## amorphous-phase Ga2O3, Ga atom (with a share of the trapped electrons; neighbours O at 1.86, 1.93 and 2.11 Å; H at 2.04 Å; nearest metal Ga at 2.44 Å; 1.5 Å from the defect) at an O vacancy holding one H (charge -1; as H on metal; the missing O was bonded to 3 Ga; nearest metals Ga at 1.5 Å, Ga at 1.7 Å, Ga at 2.2 Å, Ga at 2.9 Å and Ga at 3.4 Å)
HSE06 ΔSCF on r2SCAN geometries results
remark: not checked against measurements; a learned potential made the glass; metals trap two of the electrons, and in HSE06 such forms are almost never as stable as charge +1; includes a lasting rearrangement of the glass; without the cell's charged background, about 0.2 eV higher per unit of positive charge
Ga 2p core-level shift (CLS) from the mean Ga binding energy in the pristine film: -0.40 eV

## Si(001) 2×1 surface without co-adsorbates, reaction H* + Br* → HBr(g) (recombinative desorption) at the two atoms of one dimer (Si-H and Ge-Br), 2.36 nm² surface cell
rev-vdW-DF2//r2SCAN+rVV10 results
remark: not checked against measurements
ΔE_rxn (separated products): 2.21 eV

## reaction TiCl(OH)2(g) + e⁻ → TiCl(OH)⁺(g) + OH(g) + 2e⁻
r2SCAN-D4//ωB97X-D3(BJ) results
remark: not checked against measurements
thermodynamic threshold (T = 0 K): 12.43 eV

## otherwise H-covered Si(001)-2×1, reaction SiH2Cl* + H* → SiH2* + HCl(g) (elimination from an adsorbed fragment; the group's Cl leaves with the other site's H, and its Si atom bonds to that site) at neighbouring atoms of two dimers in one row (Si-SiH2Cl and Si-H), 2.36 nm² cell
r2SCAN+rVV10 results
remark: not checked against measurements
reaction barrier referenced to the starting point of the path: 2.87 eV
energy barrier of the reverse surface reaction, from adsorbed products: 0.98 eV
energetic span of the reaction path, desorption included (largest rise from any state to a later one): 2.87 eV